PBEsol gives interstitial B at the coincidence interface of Al3Sc(111) with O-terminated α-quartz SiO2(0001) (one solute atom per 0.87 nm², matched at 3:4 surface cells, rotated by 30°, SiO2 strained by 1.7% and 1.7%) (remark: the same calculation in r2SCAN missed its lab check; an idealized interface, with no sites tried inside the SiO2; the partner has distorted; a lower structure may exist; the conductor would break within itself first; the fracture surfaces are metastable; the bare oxygen-rich face may have a lower form) a Rice-Wang change in work of separation per solute atom, solute on the Al₃Sc fracture surface (negative if embrittling) of 0.67 eV.